DFT results

Formula & Symmetry & Case & Theory & Remark & Result \\
\hline
Hf$_3$NZn$_3$ & Fd-3m & - & r2SCAN+rVV10 & - & mass density 11.76 g cm⁻³; energy relative to the most stable decomposition products -34 meV atom⁻¹; E$_{coh}$ 5.10 eV/atom; electronic DOS g(E$_F$) 0.45 per eV per atom \\
F$_2$NaNbO$_2$ & P2$_1$/c & - & r2SCAN+rVV10 & - & V/N 13 Å³/atom \\
Pb$_{31}$Se$_{32}$V & I4/mmm & - & r2SCAN+rVV10 & the magnetic order is undecided & net spin moment 0.0 Bohr magnetons per atom \\
Zr3TiN4 & Pm-3m & - & DFT-r2SCAN & - & crystal elongation from the Wulff construction 1; equilibrium crystal shape (ECS) flatness 1; fraction of the Wulff shape covered by the predominant {hkl} family 95 %; Wulff-shape surface energy Σγ_hkl A$_{hkl}$/ΣA_hkl 1.563 J/m^2; nanoparticle formation energy (size 5 nm) -1.724 eV/atom \\
(211)-oriented double perovskite barium indium niobate surface & - & - & DFT-r2SCAN & - & E$_{surf}$ 1.3 J/m^2 \\
Ba$_{16}$Se$_{32}$SnTi$_7$ & Cm & - & HSEsol & - & net spin moment 0.0 Bohr magnetons per atom \\
HfNb6Mo2 & C2/m & (11-3) surface & DFT-r2SCAN & - & work function 4.5 eV \\
MoPt$_7$S$_8$Sn$_8$ & P1 & - & DFT-r2SCAN & - & net spin moment 0.0 Bohr magnetons per atom \\
Nb2Al & P42/mnm & - & DFT-r2SCAN & - & bulk elastic modulus 167 GPa \\
Ca$_4$Co$_3$O$_{10}$ & P2$_1$/c & - & DFT-r2SCAN & - & mass density 4.36 g cm⁻³; energy relative to the most stable decomposition products 18 meV atom⁻¹; E$_{coh}$ 5.15 eV/atom \\
O3-lithium chromium oxide & - & - & r2SCAN+U & - & crystal elongation from the Wulff construction 1; equilibrium crystal shape (ECS) flatness 1.33; Wulff-shape surface energy Σγ_hkl A$_{hkl}$/ΣA_hkl 1.24 J/m^2; nanoparticle formation energy (size 5 nm) -2.312 eV/atom; equilibrium crystal shape (ECS) sphericity Ψ 0.831 \\
CuGa$_2$Ta & I4/mmm & - & DFT-r2SCAN & - & mass density 10.58 g cm⁻³; energy relative to the most stable decomposition products 296 meV atom⁻¹; E$_{coh}$ 4.33 eV/atom; electronic DOS g(E$_F$) 0.75 per eV per atom \\
TaBO4 & I41/amd & - & DFT-r2SCAN & - & E$_{form}$ -2.9 eV/atom \\
(010)-oriented Ga$_2$GeI$_8$ surface & C2/m & - & r2SCAN+rVV10 & - & E$_{surf}$ 0.1 J/m^2 \\
Pd$_4$S (tetrapalladium sulfide) & P-42$_1$c & - & RPBE & on (112) & areal double-layer capacitance C$_{dl}$ from DFT-RPBE 14.3 μF/cm²; E$_{pzc}$ from RPBE 0.18 V \\
Pb$_2$GeO$_4$ (lead orthogermanate) & P4$_2$/mbc & (110) surface plane & r2SCAN+rVV10 & - & E$_{surf}$ 0.5 J/m^2 \\
ThSiS & I4/mmm & - & r2SCAN+rVV10 & - & crystal elongation from the Wulff construction 1; equilibrium crystal shape (ECS) flatness 1.68; fraction of the Wulff shape covered by the predominant {hkl} family 43 %; Wulff-shape surface energy Σγ_hkl A$_{hkl}$/ΣA_hkl 1.065 J/m^2; nanoparticle formation energy (size 5 nm) -1.327 eV/atom; equilibrium crystal shape (ECS) sphericity Ψ 0.88 \\
Ga$_2$NiSe$_4$ & I-4 & non-spin-polarized & DFT-r2SCAN & - & E$_{form}$ -0.5 eV/atom \\
Ni$_5$Si$_2$ & Cccm & interstitial oxygen (O$_{\mathrm{i}}$) & DFT-r2SCAN & - & binding energy of a single interstitial O atom 0.85 eV; volume occupied by a single inserted O atom 5.9 Å³; change in the cell's net magnetic moment due to a single oxygen interstitial 0.00 μ_B \\
(113)-oriented Cu$_8$Ge$_3$ surface & C2/m & - & DFT-r2SCAN & - & E$_{surf}$ 0.8 J/m^2 \\
FeSi$_3$Y & I4mm & - & DFT-r2SCAN & - & bulk elastic modulus 128 GPa \\
GeNi$_2$Sc$_6$ & Immm & - & DFT-r2SCAN & - & modulus of rigidity 36 GPa; Young's modulus of elasticity 95 GPa \\
Al$_2$SeTe$_2$ & Cc & - & the study of doping limits (r2SCAN+rVV10, against HSE06's band edges) & - & p-type pinning energy relative to the VBM 0.38 eV \\
As$_4$Li$_5$ & C2/m & interstitial boron (B$_{\mathrm{i}}$) & DFT-r2SCAN & with the framework broken & binding energy of a single interstitial B atom -1.47 eV \\
Ca$_8$Cr$_7$F$_{40}$Y & P-1 & - & r2SCAN+U & the magnetic order is undecided & maximum on-site magnetic moment 2.39 μ_B; J$_s$ 0.04 T; energy of the lowest non-ferromagnetic order relative to the ferromagnetic state -1 meV per magnetic atom \\
Ti2Ni-type Hf$_2$Rh & - & - & r2SCAN+rVV10 & - & mass density 13.26 g cm⁻³; E$_{coh}$ 7.03 eV/atom; electronic DOS g(E$_F$) 0.799 per eV per atom \\
AcCaIn$_2$ & Fm-3m & - & DFT-r2SCAN & - & net spin moment 0.0 Bohr magnetons per atom \\
(121)-oriented Ta$_4$W surface & I4/m & - & DFT-PBEsol & - & work function 4.8 eV \\
Ta4CoBe & I422 & - & DFT-r2SCAN & - & calculated band gap 0.0 eV \\
(111)-oriented C$_3$Cu$_2$S$_3$ surface & P-1 & - & DFT-r2SCAN & - & E$_{surf}$ 0.2 J/m^2 \\
GePtS & Pca2$_1$ & - & derived from HSE06, and from the study of doping limits (r2SCAN, against HSE06's band edges) & - & doping-limit window width 2.59 eV \\
FeO (ferrous oxide) & C2/c & - & r2SCAN+U & - & ΔG(*OH) 0.59 eV \\